Calculated properties

Q: What does ωB97M-V/SMD//B3LYP-D4 give for the aqueous cleavage of the Si-N bond of Si(NH2)2F-NHSiH3 (a cluster model of silicon nitride) by acid hydrolysis with H3O⁺ (4 further explicit waters, etchant at 1 mol/L, an alternative to the lowest path found, associative path) (remark: this method missed its lab check; a structure keeps a stray imaginary mode; ωB97M-V's Si-N barriers are far below those from measured etch rates)?
A: The Gibbs energy barrier at 25 °C (largest rise from the reactants or any minimum reached first) is 37.6 kJ/mol.

Q: What does LC-ωPBE-D3(BJ)/SMD//B3LYP-D4 give for the silicon wet-etch step in which aqueous H₃PO₄ breaks the Si-O bond of the model cluster SiH(SiH₃)₂-OH (3 additional explicit H₂O, etchant at 1 mol L⁻¹, alternative pathway (associative) rather than the lowest found) (remark: this method missed its lab check; rough, as a constrained structure stands in for a saddle)?
A: The Gibbs energy barrier at 25 °C (largest rise from the reactants or any minimum reached first) is 55.0 kJ/mol.

Task: estimate the ωB97M-V/C-PCM//B3LYP-D4 result for HF₂⁻-induced rupture of the Ge–O linkage of GeH₃-OH in aqueous medium (3 additional explicit H₂O, etchant at 1 mol L⁻¹, alternative pathway (associative) rather than the lowest found) (remark: this method missed its lab check; rough, as a constrained structure stands in for a saddle).
Answer: Gibbs energy barrier at 25 °C (largest rise from the reactants or any minimum reached first) 63.8 kJ/mol

Task: estimate the LC-ωPBE-D3(BJ)/SMD//B3LYP-D4 result for the aqueous cleavage of the Si-O bond of SiF3-OSO2OH (a cluster model of SiO2 in sulfuric acid) by HF2⁻ (3 further explicit waters, etchant at 1 mol/L, associative path) (remark: this method missed its lab check).
Answer: Gibbs energy barrier at 25 °C (largest rise from the reactants or any minimum reached first) 21.2 kJ/mol and log10 of the Eyring rate per bond in s⁻¹ (25 °C, 1 mol/L of etchant) 9.1

Q: What does PBE0-D3(BJ)/SMD//B3LYP-D4 give for the aqueous-phase reaction Ge(SiH₃)₂(OH)-GeH₃ + HF₂⁻ (Ge–Ge cleavage, SiGe cluster model) (direct mechanism with no adduct intermediate, 3 additional explicit waters, etchant concentration 1 mol/L) (remark: this method missed its lab check; ωB97M-V's barriers for Ge and SiGe are far above those from measured etch rates)?
A: The Gibbs energy barrier at 25 °C (largest rise from the reactants or any minimum reached first) is 143.1 kJ/mol and the log10 of the Eyring rate per bond in s⁻¹ (25 °C, 1 mol/L of etchant) is -12.3.

Q: What does LC-ωPBE-D3(BJ)/SMD//B3LYP-D4 give for the splitting of the SiH(OH)-Si bond by OH⁻ at a (100)-type edge atom of a water-solvated ten-atom silicon cage with dangling bonds saturated by hydrogen (3 extra explicit H2O, [etchant] = 1 M, associative pathway) (remark: this method missed its lab check)?
A: The Gibbs energy barrier at 25 °C (largest rise from the reactants or any minimum reached first) is 59.9 kJ/mol and the log10 of the Eyring rate per bond in s⁻¹ (25 °C, 1 mol/L of etchant) is 2.3.

Q: What does ωB97M-V/SMD//B3LYP-D4 give for the aqueous oxidation of the Si-Si bond of SiH2(OH)-SiH2PH2 (a cluster model of phosphorus-doped silicon) by H2O2 (reactants plus 3 explicit H2O, etchant conc. 1 M, multistep oxidative route) (remark: this method missed its lab check)?
A: The Gibbs energy barrier at 25 °C (largest rise from the reactants or any minimum reached first) is 92.2 kJ/mol, the log10 of the Eyring rate per bond in s⁻¹ (25 °C, 1 mol/L of etchant) is -3.4 and the log10 of the second-order Eyring rate constant per bond in L mol⁻¹ s⁻¹ (25 °C, dilute limit) is -3.4.

Task: estimate the ωB97M-V/C-PCM//B3LYP-D4 result for aqueous-phase silicon–oxygen bond scission by HF₂⁻ in silicon oxynitride modeled as the Si(OSiH₃)₂(NH₂)-OSiH₃ cluster (3 additional explicit H₂O, etchant at 1 mol L⁻¹, alternative pathway (associative) rather than the lowest found) (remark: this method missed its lab check).
Answer: Gibbs energy barrier at 25 °C (largest rise from the reactants or any minimum reached first) 79.9 kJ/mol

Q: What does PBE0-D3(BJ)/SMD//B3LYP-D4 give for the aqueous cleavage of the Si-N bond of Si(OH)-NH at a corner of the cage Si4(NH)6, whose other corners bear H (a cluster model of silicon nitride) by OH⁻ (3 further explicit waters, etchant at 1 mol/L, associative path) (remark: this method missed its lab check; ωB97M-V's Si-N barriers are far below those from measured etch rates)?
A: The Gibbs energy barrier at 25 °C (largest rise from the reactants or any minimum reached first) is 63.5 kJ/mol and the log10 of the Eyring rate per bond in s⁻¹ (25 °C, 1 mol/L of etchant) is 1.7.

Task: estimate the r2SCAN-D4/SMD//B3LYP-D4 result for the aqueous oxidation of the Ge-Ge bond of GeH(GeH3)(OH)-GeH3 (a cluster model of germanium) by peracetic acid (3 further explicit waters, etchant at 1 mol/L, multistep oxidation) (remark: this method missed its lab check; ωB97M-V's barriers for Ge and SiGe are far above those from measured etch rates).
Answer: Gibbs energy barrier at 25 °C (largest rise from the reactants or any minimum reached first) 66.7 kJ/mol and log10 of the Eyring rate per bond in s⁻¹ (25 °C, 1 mol/L of etchant) 1.1

Q: What does LC-ωPBE-D3(BJ)/SMD//B3LYP-D4 give for the aqueous cleavage of the Si-Cl bond of Si(OSiH3)2(OH)-Cl (a cluster model of SiO2 with leftover Cl) by HF (1 M etchant, 3 more waters treated explicitly, direct channel with no intermediate adduct, distinct from the lowest-lying path found) (remark: this method missed its lab check)?
A: The Gibbs energy barrier at 25 °C (largest rise from the reactants or any minimum reached first) is 51.5 kJ/mol.

Q: What does ωB97M-V/C-PCM//B3LYP-D4 give for Si–N bond cleavage by F⁻ in the silicon nitride cluster model Si(NHSiH₃)(NH₂)₂-NHSiH₃ in aqueous solution (3 extra explicit H2O, [etchant] = 1 M, associative pathway) (remark: this method missed its lab check; ωB97M-V's Si-N barriers are far below those from measured etch rates)?
A: The Gibbs energy barrier at 25 °C (largest rise from the reactants or any minimum reached first) is 81.9 kJ/mol and the log10 of the Eyring rate per bond in s⁻¹ (25 °C, 1 mol/L of etchant) is -1.6.